Computed values

DFT (r2SCAN) gives a Mn atom occupying a Cr lattice site (Mn_Cr) (site 2 of 2) in CrTiTaC3 in Cm, no. 8 (1 in 4) (remark: doubtful) a substitutional energy of 0.37 eV.
optB88-vdW predicts that an Au atom occupying a Mg lattice site (Au_Mg) (site 3 of 3) in Mg9In4 in I4/m, no. 87 (1 in 27) (remark: doubtful: it includes the strain energy of another functional's geometry) has a substitutional energy of -0.70 eV.